When the gas-phase formation of Nb(C<sub>2</sub>H<sub>5</sub>)(CH<sub>3</sub>O)<sub>4</sub> and Zn(C<sub>2</sub>H<sub>5</sub>)(CH<sub>3</sub>O) from Nb(CH<sub>3</sub>O)<sub>5</sub> and Zn(C<sub>2</sub>H<sub>5</sub>)<sub>2</sub> via ligand exchange is calculated with PBE0-D3(BJ)//ωB97X-D3(BJ) (remark: not checked against measurements), the Δ<sub>r</sub>H(298 K) is 66.2 kJ mol⁻¹. When the gas-phase OA reaction Rh(hfac)(CO)<sub>2</sub> + Si<sub>2</sub>H<sub>6</sub> ⟶ Rh(SiH<sub>3</sub>)<sub>2</sub>(hfac)(CO)<sub>2</sub> (hfac: hexafluoroacetylacetonate) is calculated with PW6B95-D3(BJ)//ωB97X-D3(BJ) (remark: the same calculation in ωB97M-V missed its lab check on transition metals' reaction enthalpies), the Δ<sub>r</sub>H(298 K) is -36.3 kJ mol⁻¹.